Compound & Symmetry & System & Method & Remark & Result \\
\hline
isolated slab with 8 metal-atom layers built from bulk ferroelectric Pca21 ZrO2 in the (011) orientation & - & 1×2 slab, polar c axis, OH⁻ and H⁺ adsorbed on the positive and negative faces respectively, 3 of each per 76 Å² cell & LDA on r²SCAN+rVV10 geometries & not checked against measurements & bulk energy difference ΔE, parent phase minus monoclinic (P21/c) phase 40.1 meV per cation \\
SiCl/NbSi2(10-12) (Si-terminated) & - & - & rev-vdW-DF2 & this method missed its lab check & ΔEf (vs. SiH4(g), HCl(g), H2(g)) -1.68 eV \\
tantalum disilicide & P6_222, no. 180 & interstitial Ti diffusion & RPBE on r²SCAN geometries & not checked against measurements & diffusion barrier along [001] 0.51 eV; activation energy for migration in three dimensions 0.52 eV; solution energy at the highest saddle point, relative to bulk Ti 4.95 eV \\
beta-silicon nitride & - & complex formed by a B substitutional on Si and a C substitutional on Si, charge 0, C1 symmetry, atom: the defect's B, with 4 N as neighbours & r2SCAN meta-GGA & - & ωE (stiffest axis, all other atoms clamped) 802 cm-1; Einstein-oscillator wavenumber ν̃_E for one atom vibrating along its second-stiffest axis in an otherwise rigid lattice 728 cm-1; Einstein wavenumber along the softest principal axis (all other atoms fixed) 543 cm-1 \\